DFT results

## VTiC2 in P-6m2
MS2 results
energy of formation: -0.52 eV/atom

## tetragonal Ga3P2As in I-4m2
DFT (PBEsol) results
energy of formation: -0.37 eV/atom